First-principles data

Within harmonic transition-state theory on RPBE//rev-vdW-DF2, the reaction CHCHC* → CHC* + CH* on Si-terminated Mo3Si(110) is found to have a log10 of the forward rate coefficient in s⁻¹ at 200 °C of -4.1, a log10 of the forward rate coefficient in s⁻¹ at 300 °C of -1.0, a log10 of the forward rate coefficient in s⁻¹ at 400 °C of 1.2 and a log10 of the backward rate constant in site⁻¹ s⁻¹ at 300 °C and unit coverages of 7.2.